PBEsol+DMFT gives tetragonal intermetallic MnTiNbAu (P4mm) a largest lasting moment of a d shell in the paramagnet of 2.891 μB and a largest instantaneous moment of a d shell of 3.238 μB.
PBEsol+DMFT predicts that tetragonal intermetallic SrRhZnAl2 (I4mm) has a largest lasting moment of a d shell in the paramagnet of 0.000 μB, a largest instantaneous moment of a d shell of 1.044 μB and a mass enhancement of the quasiparticles of 1.024.
PBEsol+DMFT gives RhSc2AlS6 (R-3) a largest lasting moment of a d shell in the paramagnet of 0.052 μB and a largest instantaneous moment of a d shell of 1.173 μB.
PBEsol+DMFT gives L12 PtNi3 (Pm-3m) (+0.5% biaxial strain in the (001) plane) a largest lasting moment of a d shell in the paramagnet of 0.336 μB, a largest instantaneous moment of a d shell of 1.057 μB and a mass enhancement of the quasiparticles of 2.022.
PBEsol+DMFT gives Nb2Ru (I4/mmm) a largest lasting moment of a d shell in the paramagnet of 0.134 μB, a largest instantaneous moment of a d shell of 1.728 μB and a mass enhancement of the quasiparticles of 1.154.
PBEsol+DMFT predicts that B2 CoAl (Pm-3m) (+2.4% shear strain between [110] and [001]) has a largest lasting moment of a d shell in the paramagnet of 0.145 μB, a largest instantaneous moment of a d shell of 1.313 μB and a mass enhancement of the quasiparticles of 1.379.
PBEsol+DMFT gives CuAl2-type FeGe2 (-1.6% axial strain in the [001] direction) a largest lasting moment of a d shell in the paramagnet of 0.930 μB, a largest instantaneous moment of a d shell of 1.893 μB and a mass enhancement of the quasiparticles of 2.653.
PBEsol+DMFT gives cubic intermetallic Co2FeAl (Fm-3m) (uniaxial [001] strain of -3.6%, laterally clamped) a largest lasting moment of a d shell in the paramagnet of 2.487 μB and a largest instantaneous moment of a d shell of 2.718 μB.
PBEsol+DMFT gives orthorhombic intermetallic VRuPtAu (Pmmm) ((100) in-plane biaxial strain of +3%) a largest lasting moment of a d shell in the paramagnet of 0.713 μB, a largest instantaneous moment of a d shell of 1.997 μB and a mass enhancement of the quasiparticles of 1.509.
PBEsol+DMFT predicts that Mn2FeSi (F-43m) (remark: not the ground state) has a largest lasting moment of a d shell in the paramagnet of 2.713 μB and a largest instantaneous moment of a d shell of 3.062 μB.
PBEsol+DMFT predicts that trigonal zirconium titanium tin sulfide (ZrTiSnS6) (P3m1) (+1% axial strain in the [11-20] direction) has a largest lasting moment of a d shell in the paramagnet of 0.043 μB and a largest instantaneous moment of a d shell of 1.414 μB.
PBEsol+DMFT predicts that hexagonal C2 S1 Se1 Ti4 (P-6m2) has a largest lasting moment of a d shell in the paramagnet of 0.076 μB, a largest instantaneous moment of a d shell of 1.553 μB and a mass enhancement of the quasiparticles of 1.132.
PBEsol+DMFT predicts that orthorhombic Ba1 Fe2 P4 Rh2 Sr1 (C222) has a largest lasting moment of a d shell in the paramagnet of 0.212 μB, a largest instantaneous moment of a d shell of 1.745 μB and a mass enhancement of the quasiparticles of 1.208.
PBEsol+DMFT predicts that triclinic Cl2 Se2 Ti1 (P-1) (lattice fixed to that of ZrSe2Cl2) has a largest lasting moment of a d shell in the paramagnet of 0.039 μB and a largest instantaneous moment of a d shell of 1.383 μB.
PBEsol+DMFT gives NiAsTe (P3m1) a largest lasting moment of a d shell in the paramagnet of 0.043 μB, a largest instantaneous moment of a d shell of 1.012 μB and a mass enhancement of the quasiparticles of 1.092.
PBEsol+DMFT gives tetragonal intermetallic Ir4Ni (I4/m) a largest lasting moment of a d shell in the paramagnet of 0.177 μB, a largest instantaneous moment of a d shell of 1.063 μB and a mass enhancement of the quasiparticles of 1.178.
PBEsol+DMFT gives orthorhombic ruthenium iridium oxide (RuIrO4) (Cmmm) a largest lasting moment of a d shell in the paramagnet of 0.362 μB, a largest instantaneous moment of a d shell of 1.504 μB and a mass enhancement of the quasiparticles of 1.265.
PBEsol+DMFT gives orthorhombic intermetallic TiIr (Cmmm) a largest lasting moment of a d shell in the paramagnet of 0.109 μB, a largest instantaneous moment of a d shell of 1.567 μB and a mass enhancement of the quasiparticles of 1.116.
PBEsol+DMFT predicts that MgRh2In (Fm-3m) has a largest lasting moment of a d shell in the paramagnet of 0.039 μB, a largest instantaneous moment of a d shell of 1.087 μB and a mass enhancement of the quasiparticles of 1.140.
PBEsol+DMFT gives orthorhombic intermetallic VAg (Pmma) a largest lasting moment of a d shell in the paramagnet of 0.855 μB, a largest instantaneous moment of a d shell of 2.192 μB and a mass enhancement of the quasiparticles of 1.873.
PBEsol+DMFT gives trigonal C1 Mo3 N3 Zr1 (P3m1) a largest lasting moment of a d shell in the paramagnet of 0.102 μB, a largest instantaneous moment of a d shell of 1.713 μB and a mass enhancement of the quasiparticles of 1.093.
PBEsol+DMFT gives rhombohedral intermetallic Ta2CoAl3 (R-3m) (at a pressure of 10 GPa) a largest lasting moment of a d shell in the paramagnet of 0.212 μB, a largest instantaneous moment of a d shell of 1.384 μB and a mass enhancement of the quasiparticles of 1.169.
PBEsol+DMFT predicts that tetragonal intermetallic MnFe2Pt3 (P4/mmm) (remark: not the ground state) has a largest lasting moment of a d shell in the paramagnet of 3.854 μB and a largest instantaneous moment of a d shell of 3.972 μB.
PBEsol+DMFT predicts that Cu3Au-type Mn3Ge has a largest lasting moment of a d shell in the paramagnet of 2.826 μB and a largest instantaneous moment of a d shell of 3.194 μB.
PBEsol+DMFT predicts that monoclinic chromium gallium carbide (Cr2GaC) (C2/m) has a largest lasting moment of a d shell in the paramagnet of 0.839 μB, a largest instantaneous moment of a d shell of 2.130 μB and a mass enhancement of the quasiparticles of 1.803.
PBEsol+DMFT gives tetragonal zircon BiVO4 (I41/amd) (+4.5% uniaxial strain along [001], other dimensions held) a largest lasting moment of a d shell in the paramagnet of 0.000 μB and a largest instantaneous moment of a d shell of 1.481 μB.
PBEsol+DMFT predicts that NbZn2Ga (P4/mmm) has a largest lasting moment of a d shell in the paramagnet of 0.000 μB, a largest instantaneous moment of a d shell of 1.724 μB and a mass enhancement of the quasiparticles of 1.083.
PBEsol+DMFT gives 2H-NbSe2 a largest lasting moment of a d shell in the paramagnet of 0.279 μB, a largest instantaneous moment of a d shell of 1.714 μB and a mass enhancement of the quasiparticles of 1.209.
PBEsol+DMFT gives RuB (I41md) a largest lasting moment of a d shell in the paramagnet of 0.076 μB, a largest instantaneous moment of a d shell of 1.513 μB and a mass enhancement of the quasiparticles of 1.153.
PBEsol+DMFT gives cubic intermetallic Ca4Co (Pm-3m) a largest lasting moment of a d shell in the paramagnet of 0.430 μB, a largest instantaneous moment of a d shell of 1.233 μB and a mass enhancement of the quasiparticles of 1.322.
PBEsol+DMFT gives 2H-BaNiO3 a largest lasting moment of a d shell in the paramagnet of 0.027 μB and a largest instantaneous moment of a d shell of 1.181 μB.
PBEsol+DMFT predicts that orthorhombic tantalum hafnium vanadium nitride (TaHfV2N4) (Pmm2) has a largest lasting moment of a d shell in the paramagnet of 0.393 μB, a largest instantaneous moment of a d shell of 1.729 μB and a mass enhancement of the quasiparticles of 1.321.